amorphous In-Ga oxide (In:Ga = 1:5), Ga atom (bonded to 4 O; 3.73 Å from the defect) at an O vacancy (charge +2; the missing O was bonded to 1 In and 2 Ga; nearest metals Ga at 2.1 Å, Ga at 2.4 Å, In at 2.5 Å, Ga at 3.6 Å and Ga at 3.6 Å)
functional: r²SCAN
remark: not checked against measurements; a learned potential made the glass; includes a lasting rearrangement of the glass; without the cell's charged background, about 0.2 eV higher per unit of positive charge; with the core hole its sign may differ
initial-state Ga 1s binding-energy shift (relative to its element's mean in the defect-free film): -0.17 eV
initial-state Ga 1s binding-energy shift (relative to the same atom without the defect): 0.03 eV

amorphous form of Ga₂O₃, Ga atom (bonded to 5 O; 3.87 Å from the defect) at an O vacancy (charge +2; the missing O was bonded to 3 Ga; nearest metals Ga at 2.4 Å, Ga at 2.7 Å, Ga at 2.8 Å, Ga at 3.0 Å and Ga at 3.0 Å)
functional: r²SCAN
remark: not checked against measurements; a learned potential made the glass; without the cell's charged background, about 0.2 eV higher per unit of positive charge; with the core hole its sign may differ
initial-state Ga 1s binding-energy shift (relative to its element's mean in the defect-free film): 0.09 eV
initial-state Ga 1s binding-energy shift (relative to the same atom without the defect): -0.07 eV

a-GaZnO (Ga:Zn = 5:1), Ga atom (bonded to 4 O; 3.53 Å from the defect) at interstitial H (charge -1; as H on metal; nearest metals Zn at 1.7 Å, Ga at 1.7 Å, Ga at 2.6 Å, Ga at 2.6 Å and Ga at 3.3 Å)
functional: r²SCAN
remark: not checked against measurements; a learned potential made the glass; usually not the lowest form at this charge; without the cell's charged background, about 0.2 eV higher per unit of positive charge; with the core hole its sign may differ
initial-state Ga 1s binding-energy shift (relative to its element's mean in the defect-free film): 0.10 eV
initial-state Ga 1s binding-energy shift (relative to the same atom without the defect): -0.10 eV

a-InGaO (In:Ga = 1:2), Ga atom (bonded to 4 O; 2.98 Å from the defect) at interstitial H (charge -1; as H on metal; nearest metals In at 1.8 Å, In at 2.0 Å, Ga at 2.7 Å, Ga at 2.9 Å and Ga at 3.0 Å)
functional: r²SCAN
remark: not checked against measurements; a learned potential made the glass; usually not the lowest form at this charge; without the cell's charged background, about 0.2 eV higher per unit of positive charge; with the core hole its sign may differ
initial-state Ga 1s binding-energy shift (relative to its element's mean in the defect-free film): -0.11 eV
initial-state Ga 1s binding-energy shift (relative to the same atom without the defect): 0.10 eV